Simulation summary

r2SCAN+rVV10 predicts that a surface Ir atom (bonded to O and 9 Ir, and to C of the adsorbate; 1.0 Å below the adsorbate-free surface's top heavy atom; one of 2 alike) beside intact adsorbed dicobalt hexacarbonyl tert-butylacetylene on Ir(111)-(2×2)-O (θ = 1/4, fcc sites) (adsorbed at an areal density of 0.98/nm²) (remark: at best metastable, as a reacted form is lower) has a bond length Ir-O of 2.05 Å, a shortest bond length Ir-Ir of 2.63 Å, a longest bond length Ir-Ir of 2.95 Å and a bond length Ir-C (to the adsorbate) of 2.09 Å.